First-principles data

| Formula | System | Method | Largest carbon–molybdenum–nitrogen bond angle [degrees] |
|---|---|---|---|
| gaseous Mo(CO)3(NH3)⁺ | doublet, cation of: amminetricarbonylmolybdenum | ωB97X-D3(BJ) | 172 |
| gaseous Mo(CO)3(NH3) | name: amminetricarbonylmolybdenum | ωB97X-D3(BJ) | 168 |